Na3HF2 (Immm); r²SCAN; nearest-neighbour Na–F distance: 2.30 angstrom; nearest-neighbour Na–H distance: 2.32 angstrom